Computed values

PBE gives Mg2GeSiO6 (space group R3, no. 146) a lowest optical phonon at the zone centre (negative if imaginary) of 229.1 cm⁻¹.